DFT results

BaNiP [Pnma], compare: structure by LDA → DFT-LDA bandgap Eg 0.00 eV
BaPaRhIr [Pmmn], compare: elements by LDA → DFT-LDA bandgap Eg 0.00 eV